Formula	System	Method	Result
reactant-side complex (Si(OCH3)3(CH2CH2CH3) + SiF(OSiH3)3 → SiF(OCH3)2(CH2CH2CH3) + Si(OCH3)(OSiH3)3, gas phase)	singlet; second reactant: a molecular model of a fluoride; surface modeled: silica	ωB97X-D3(BJ)	entropy with respect to the infinitely separated reactants (298 K, 1 bar) -207.6 J/(mol K); q_Hirshfeld (first reactant fragment) 0.11 e
product complex of the gas-phase protolysis Al(CH3CH(CH3)O)(CH3)2 + HI → Al(CH3)2I + CH3CH(CH3)OH	singlet	ωB97X-D3(BJ)	entropy with respect to the infinitely separated reactants (298 K, 1 bar) -156.7 J/(mol K); q_Hirshfeld (first reactant fragment) 0.07 e
product complex of the gas-phase reaction Hf(CH3O)(MeCp)2(CH3) + HOSiH2OSiH2OH → Hf(OSiH2OSiH2OH)(CH3O)(MeCp)(CH3) + MeCpH	singlet; second reactant: a molecular model of a pair of neighbouring silanols; surface modeled: silica; MeCpH: 1-methylcyclopentadiene	ωB97X-D3(BJ)	entropy with respect to the infinitely separated reactants (298 K, 1 bar) -190.7 J/(mol K); additional inter-reactant Hf–O bond distance 2.47 Å; Hf-O Mayer bond order (extra bond between the reactants) 0.26; q_Hirshfeld (first reactant fragment) 0.20 e
reactant-side complex (gas-phase ligand exchange, Ta(CH3)3Cl2 + Si2H6 → TaH(CH3)3Cl + SiH3SiH2Cl)	singlet	ωB97X-D3(BJ)	entropy with respect to the infinitely separated reactants (298 K, 1 bar) -130.5 J/(mol K); q_Hirshfeld (first reactant fragment) 0.03 e
product complex of the gas-phase ligand exchange Ir(acac)(CO)2 + Zn(C2H5)2 → Ir(C2H5)(CO)2 + Zn(C2H5)(acac)	singlet; acac: acetylacetonate	ωB97X-D3(BJ)	entropy with respect to the infinitely separated reactants (298 K, 1 bar) -170.7 J/(mol K); additional inter-reactant Ir–Zn bond distance 2.80 Å; Ir-Zn Mayer bond order (extra bond between the reactants) 0.12; q_Hirshfeld (first reactant fragment) -0.08 e
product-side complex in the gas-phase protolytic ligand exchange WCl5 + N2H4 → W(NH2NH)Cl4 + HCl	doublet	ωB97X-D3(BJ)	entropy with respect to the infinitely separated reactants (298 K, 1 bar) -149.3 J/(mol K); q_Hirshfeld (first reactant fragment) -0.28 e; spin density summed over the first reactant's atoms 0.95
reactant complex of the gas-phase abstraction Ir(EtCp)(cod) + CH3 → Ir(cyclo[C(CHCH3)CHCHCHCH])(cod) + CH4	doublet; cod: 1,5-cyclooctadiene	ωB97X-D3(BJ)	entropy with respect to the infinitely separated reactants (298 K, 1 bar) -99.1 J/(mol K); q_Hirshfeld (first reactant fragment) -0.02 e; spin density summed over the first reactant's atoms 0.04
reactant-side complex (MoOF4 + SiH(OSiH3)3 → MoH(O)F3 + SiF(OSiH3)3, gas phase)	singlet; second reactant: a molecular model of a hydride; surface modeled: silica	ωB97X-D3(BJ)	entropy with respect to the infinitely separated reactants (298 K, 1 bar) -177.1 J/(mol K); additional inter-reactant Mo–O bond distance 2.40 Å; Mo-O Mayer bond order (extra bond between the reactants) 0.22; q_Hirshfeld (first reactant fragment) -0.03 e